DFT results

Task: estimate the GGA-PBEsol result for a neutral Ru-on-Zr antisite in Zr2RuGa3 (space group P63/mmc) (36-atom cell).
Answer: density of states within about 0.4 eV of the Fermi energy 0.609 states/eV per atom

Q: What does r²SCAN give for the La-Ru-Zn compound La2RuZn3 (space group R-3m)?
A: The lattice constant a is 5.417 Å and the lattice parameter c is 14.03 Å.